DFT results

Formula, Space group, measured, Functional, Hole mass (harmonic mean over directions) [m_e]
tetragonal aluminium antimonide (AlSb), "P4_2/mnm, tetragonal", AlSb (F-43m): hole mass = 0.4 m_e, HSEsol, 0.332